{"compound": "MgZn2Si3N6", "space_group": "P31m", "method": "DFT-PBEsol", "remark": "doubtful: it includes the strain energy of another functional's geometry", "ΔE_mix vs. P3m1 ZnSiN2 and P3m1 MgSiN2 [meV/atom]": -7.826}